a learned potential, on a structure that the potential relaxed and DFT didn't gives MgTiH6 (R-3m) a volume of the MLFF-optimized structure without DFT optimization of 6.01 Å³ per atom, a ΔEf with both energy and relaxation from an ML potential instead of DFT of 0.009 eV/atom and a MLIP energy above competing phases (MLIP-relaxed structure, no DFT relaxation) of 292 meV/atom.
r²SCAN gives Ti3Mo5Rh2 (P4/mmm) an E_f of -0.4 eV/atom.
r2SCAN+rVV10 predicts that K2(NO3)(N3) (P-421m) has an elastic shear modulus of 15 GPa and an E of 37 GPa.
G0W0 from r2SCAN gives Sc3TeSe (P21/m) (start: r²SCAN) a G0W0 electron lifetime at 2 eV of 3.6 fs, an electron inelastic mean free path λ at 2 eV in the G0W0 approximation of 0.7 nm and an electron inelastic mean free path λ at 5 eV in the G0W0 approximation of 0.3 nm.
HSE predicts that KScBr4 (P2/c) has a computed band-gap energy of 4.5 eV.
r²SCAN gives CaDyTiNbO4N2 (Pc) a cell volume per atom of 12 Å³ per atom.
r²SCAN predicts that CaAu2Si2 (I4/mmm) has a light transmittance τv of a layer of thickness 10 nm under daylight illumination of 35 %, a plasmonic figure of merit −ε′/ε″ at 633 nm of 0.00, a reflectance at 633 nm of 41 % and an absolute reflectance anisotropy between polarizations at 633 nm of 19 points.
GGA-PBEsol gives Ti4C3 (R-3m) a cell volume per atom of 11 Å³ per atom.
r²SCAN gives HfCuSi (Pnma) a cell volume per atom of 15 Å³ per atom.
r²SCAN predicts that GeSi (P2_1) has a theoretical density of 3.91 g/cc, a formation energy ΔEcp relative to the most competing phases of 8 meV/atom and a cohesive energy of 4.27 eV/atom.
r²SCAN gives K2ZnSiTe4 (I-42m) an E_f of -0.7 eV/atom.
r²SCAN gives rutile NbO2(101) (P4_2/mnm) an electron work function of 3.9 eV.
Meep, on r2SCAN gives Sc2In2Te3Se (R-3m) a polarization extinction ratio (PER) of the wire grid at 365 nm of 42.2 dB and a wire-grid transmission for the passed polarisation at 365 nm of 62 %.
r2SCAN+U predicts that VWO4 (P-1) has a site magnetic moment (max.) of 1.53 μ_B, a μ0M of 0.00 T and an energy change from FM to the most stable non-FM ordering of -5 meV per magnetic atom.
r²SCAN gives BN (P-6m2) a net magnetization of 0.0 μB/atom.
r2SCAN, at 300 K with vibrations predicts that LiCa3Al6O12 (R3m) has a vibrationally corrected r²SCAN volume at room temperature of 16.60 Å³ per atom.